According to r2SCAN on r2SCAN+rVV10 geometries, a surface Ga atom (bonded to 3 N, and to O of the adsorbate; 0.1 Å above the adsorbate-free surface's top heavy atom) beside reacted EtOH (split into C2H5O (on Ga) and H (on N)) on bare GaN(10-10) surface (coverage 1.01 per nm²) (remark: other products may be lower) has a ground-state q_Bader(Ga) of 1.71 e and a Bader charge of Ga with the core hole (hole charge included) of 2.05 e.

According to r2SCAN meta-GGA, C on O's site next to Cl on O's site in β-Ga2O3 [C2/m] (charge +1, on the O site with 3 Ga at 1.84 to 1.94 Å) has a Bader effective charge of an individual Ga atom at a distance of 3.0 Å from the defect center of 1.86 e, a Bader effective charge of an individual O atom at a distance of 3.0 Å from the defect center of -1.15 e, a Bader effective charge of an individual Ga atom at a distance of 3.2 Å from the defect center of 1.71 e, a Bader effective charge of an individual O atom at a distance of 3.2 Å from the defect center of -1.31 e, a Bader effective charge of an individual Ga atom at a distance of 3.4 Å from the defect center of 1.89 e and a Bader effective charge of an individual O atom at a distance of 3.6 Å from the defect center of -1.28 e.

At the r2SCAN on r2SCAN+rVV10 geometries level, a surface Ga atom (bonded to 4 O, and to O of the adsorbate; 2.4 Å below the adsorbate-free surface's top heavy atom) beside intact adsorbed HCOOH on am-InGaZnO₄ with a surface OH concentration of 6.9 per nm² (coverage 0.86 per nm²) (remark: one small patch, and a learned potential made the glass; the surface is metastable, as it has a lower form) shows a ground-state q_Bader(Ga) of 1.94 e and a Bader charge of Ga with the core hole (hole charge included) of 2.32 e.